r2SCAN + one-dimensional multiphonon theory with HSE06 coupling predicts that interstitial Fe in monoclinic HfO2 in P21/c (net spin 3 μB at charge +1 and 2 μB at charge 0) (remark: the carrier changes its orbital on the way; one vibration describes it poorly; from an extrapolated curve; near or past the s-wave limit, so it only shows fast capture; such values missed their lab check badly, and real capture can be far faster) has a direct multiphonon capture cross-section at 300 K (electron capture at charge +1) of 8.1e-14 cm².
DD-r2SCAN + one-dimensional multiphonon theory with HSE06 coupling predicts that a Si_C center in 3C-CSi (overall spin moment 1 μB when the defect charge is +1, 0 μB when it is 0) (remark: the carrier changes its orbital on the way; from an extrapolated curve; such values missed their lab check badly, and real capture can be far faster) has a direct multiphonon capture cross-section at 300 K (hole capture at charge 0) of 1.7e-14 cm².
HISS + one-dimensional multiphonon theory with HSE06 coupling predicts that the (Si_i–Bi_Si) defect complex in Si-I (spin state with total moment 1 μB for defect charge +2 and 0 μB for defect charge +1, metastable form of the defect at charge +1) (remark: one charge is never the lowest (negative U); it has rearranged away from the named sites; the pair isn't bound at some charges; from an extrapolated curve; such values missed their lab check badly, and real capture can be far faster) has a direct multiphonon capture cross-section at 300 K (hole capture at charge +1) of 2.1e-17 cm².
DD-r2SCAN + one-dimensional multiphonon theory with HSE06 coupling predicts that Al on Ga's site next to interstitial F in InGaZnO4 in P2/m (with its cations ordered, net spin 2 μB at charge +1 and 1 μB at charge 0) (remark: the same atoms are lower as another defect; from an extrapolated curve; such values missed their lab check badly, and real capture can be far faster) has a direct multiphonon capture cross-section at 300 K (hole capture at charge 0) of 1.2e-15 cm².
HSE06 + one-dimensional multiphonon theory gives the (H_i–Sn_Ga) defect complex in wurtzite GaN (spin state with total moment 1 μB for defect charge +1 and 0 μB for defect charge 0, metastable form of the defect at charge +1) (remark: one charge is never the lowest (negative U); such values missed their lab check badly, and real capture can be far faster) a direct multiphonon capture cross-section at 300 K (hole capture at charge 0) of 4.1e-16 cm², a direct multiphonon capture cross-section at 150 K (hole capture at charge 0) of 4.8e-16 cm², a direct multiphonon capture cross-section at 450 K (hole capture at charge 0) of 4e-16 cm², a direct multiphonon capture coefficient at 300 K (hole capture at charge 0) of 4.1e-09 cm³/s and an activation energy of the capture cross-section near 300 K (hole capture at charge 0) of 0.00 eV.
DD-r2SCAN + one-dimensional multiphonon theory with HSE06 coupling predicts that B on Ge's site next to a vacancy of Ge in diamond-cubic Ge in Fd-3m (net spin 1 μB at charge -2 and 0 μB at charge -3) (remark: the pair isn't bound at some charges; less sure for a partly filled level; depends on the cell's size; other routes probably dominate; such values missed their lab check badly, and real capture can be far faster) has a direct multiphonon capture cross-section at 300 K (electron capture at charge -2) of 7.6e-17 cm².
r2SCAN + one-dimensional multiphonon theory with HSE06 coupling predicts that a Ni_i center in α-Al2O3 in R-3c (overall spin moment 2 μB when the defect charge is +2, 1 μB when it is +1) (remark: from an extrapolated curve; other routes probably dominate; depends on where the coupling is taken; such values missed their lab check badly, and real capture can be far faster) has a direct multiphonon capture cross-section at 300 K (electron capture at charge +2) of 6.9e-18 cm².
r2SCAN + one-dimensional multiphonon theory with HSE06 coupling predicts that a V_Ti center in tetragonal O3SrTi (spin state with total moment 1 μB for defect charge -1 and 0 μB for defect charge -2, metastable form of the defect at charge -1) (remark: one charge is never the lowest (negative U); one charge would lose its carrier to a band; depends on the cell's size; may include a distortion of the host itself; from an extrapolated curve; other routes probably dominate; such values missed their lab check badly, and real capture can be far faster) has a direct multiphonon capture cross-section at 300 K (hole capture at charge -2) of 3.6e-19 cm².